DFT results

Sc3ZnN (R-3c, No. 167), (10-10) surface, 3.5 Å slab | r2SCAN | surface formation energy: 1.63 J/m2